Simulation summary

[r2SCAN meta-GGA] FeMn2Si6 (P4/mmm): formation energy = -0.20 eV/atom
[DFT (PBEsol)] Cd4TlO5 (I4/m): formation energy = -0.96 eV/atom
[r2SCAN meta-GGA] half-Heusler SnAuY: formation energy = -0.96 eV/atom
[r2SCAN+D4] ThLi4Te4 (P-3m1): formation energy = -1.20 eV/atom
[HSE06 hybrid DFT] β-boron oxide: formation energy = -2.47 eV/atom; vs lab value: B2O3 (phase not stated): formation enthalpy -1273 kJ/mol (298 K)
[r2SCAN meta-GGA] RbTe2O6 (R-3m): formation energy = -1.30 eV/atom
[r2SCAN meta-GGA] hR24-WB3 (R-3m): formation energy = -0.32 eV/atom
[HSE06 hybrid DFT] Al6TeO12 (R-3): formation energy = -2.66 eV/atom